VMoIr2 (P4/mmm, tetragonal), 193Ir Mössbauer spectroscopy by DFT-r2SCAN → electric quadrupole splitting at the iridium nucleus 0.83 mm/s, Vzz at the Ir nucleus 5.10 ×10²¹ V/m², EFG asymmetry (Ir) 0.62
Ag4TiSe4 (I-42m, tetragonal) by HSE06 + spin-orbit coupling → conductivity-to-relaxation-time ratio (undoped, a direction, 900 K) 9.6e-05 ×10¹⁸ per Ω m s, relaxation-time-normalized electrical conductivity of the undoped crystal parallel to the c axis at 900 K 1.8e-05 ×10¹⁸ per Ω m s
Ba3Ir(CN)3 (P63/m), at 300 K by DFT-r2SCAN → median heat-carrier MFP 22 nm, median relaxation time of heat-carrying phonons 14 ps
BaRhIrGa2 (P4/nmm), 193Ir Mössbauer spectrum by DFT-r2SCAN → electric quadrupole splitting at the iridium nucleus -1.60 mm/s, Vzz at the Ir nucleus -10.4 ×10²¹ V/m², EFG asymmetry (Ir) 0.00
hexagonal BaTiO3 (P63/mmc, hexagonal) by GW (G0W0@r²SCAN) → calculated E_gap 3.36 eV; vs experiment: BaTiO3 (perovskite, P4mm): band gap = 3.22 eV
Pd3S (001) [Cmcm]/La2SiO5 (010) [P21/c] stack by r²SCAN+rVV10 → dipole potential step across the interface 1.47 eV
Sr7Au3 (P63mc, hexagonal), 197Au Mössbauer spectroscopy by DFT-r2SCAN → electric quadrupole splitting at the gold nucleus 1.37 mm/s, Vzz at the Au nucleus 11.7 ×10²¹ V/m², EFG asymmetry (Au) 0.81
HfO2 (001) [Pbca]/SiO2 (110) [I-42d] stack by r²SCAN+rVV10 → interfacial work of separation 1.52 J/m^2, dipole potential step across the interface 0.31 eV